First-principles data

We ran r2SCAN+rVV10 on the reaction Hf(NMe2)4 → Hf(NMe2)3* + NMe2* (Hf(NMe2)4 = tetrakis(dimethylamido)hafnium) at a full inhibitor layer of 3-hexyne (bound by hexyne → C6H9* + ½ H2; 3.2 per nm²), less one molecule per cell, on clean Ru(0001) surface (1.57 nm² cell) (remark: not checked against measurements; from a constrained structure, not a true saddle) and found that its transition-state energy relative to the separated reactants is 1.29 eV, its barrier height measured from the adsorbed state is 1.98 eV and its transition-state energy difference between the inhibited and uninhibited surfaces (inhibited − uninhibited, each at its best site) is 4.48 eV.

When gaseous ZnC10H23NO in the saturated vapor over solid Zn2(C8H18NO)2(Et)2 (C8H18NO has SMILES CC(CC(C)(C)[O-])N(C)C) (molecular crystal, space group P-1, 1 formula unit per primitive cell) is calculated with PBE0-D4//rev-vdW-DF2 (remark: the same calculation in rev-vdW-DF2 missed its lab check on differences between like compounds; melting and decomposition are ignored; this method overstates metal-organics' vapor pressures, on average over tenfold), the mole fraction in the saturated vapor at a total pressure of 1 Torr is 3.5e-05.

We ran r2SCAN+rVV10 on the etch step F2(g) → F (on a further Si) + F (on its neighbour Si and the site's own Ge), with the surface's Si-Ge (the named bond) parted (the first reaction of F2 near the Ge-Si back bond of (*Si)2(*SiF)GeF; Ge in place of the reacting Si atom) on (2×1)-reconstructed Si(100) carrying one F on every dimer atom (1.18 nm² cell) and found that its F–F distance at the saddle point, bond broken by the reaction is 1.43 Å and its lower bound on the magnitude of the transition-state imaginary frequency is 150 cm-1.

We ran B2GP-PLYP-D3(BJ)//ωB97X-D3(BJ) on gaseous TeCl⁺ (triplet, cation of: tellurium monochloride) (remark: the singlet is spin-contaminated, so the true gap is probably about twice this) and found that its singlet–triplet splitting ΔEST (singlet minus triplet, no ZPE) is 0.33 eV.

When the reaction Ti(CH3)2Cp2(g) + 2 SiH4(g) → TiSi2(s) + 6 C2H4(g) is calculated with RPBE//rev-vdW-DF2 (remark: this method missed its lab check, putting depositions too far uphill), the reaction energy from total electronic energies is -0.34 eV, the ΔrG at 200 °C, pi = 1 bar for every gas is -2.39 eV, the ΔrG at 300 °C, pi = 1 bar for every gas is -2.89 eV and the ΔrG at 400 °C, pi = 1 bar for every gas is -3.38 eV.

When C on O's site next to N on O's site in monoclinic HfO2 (P21/c) (charge +3, at a 3-fold site of O, C1 symmetry) is calculated with HSE06 at r2SCAN's lattice, the length of the defect's C-N bond is 1.172 Å.

When a slab model of the tetragonal ZrO₂ (112) surface (P42/nmc, free-standing, 6 cation layers) (indexed on a 3.6 × 3.6 × 5.2 Å cell, bare, held to its symmetry) is calculated with HSE06 on r2SCAN+rVV10 geometries (remark: not checked against measurements; keeps its phase only while its symmetry is held; the k-mesh can miss a band edge), the electron affinity from the bulk CBM, averaged over both surfaces is 1.24 eV.

We ran r2SCAN on the point defect Oᵢ in TiAlN₂ (I4₁/amd) (most stable site, O takes a site of N and pushes that atom out, O next to 2 Al and 3 Ti and 1 N, host N displaced off the lattice sites) (remark: rough, from a coarse k-mesh) and found that its relaxation volume is 10.4 Å3.